Computed values

hybrid DFT (HSE06) predicts that SrAuAl₃ in I4mm (remark: doubtful: it includes the strain energy of another functional's geometry) has an E_form of -0.5 eV/atom.
r²SCAN+rVV10 gives Ge₄F₄I₃Br in Cm an E_form of -1.4 eV/atom.
r²SCAN+SOC predicts that Rb2ZrCl2I4 in C2/m has an E_form of -1.8 eV/atom.
PET-MAD-S 1.6 (machine-learned potential) gives GaHBr in Immm an E_form of -0.4 eV/atom.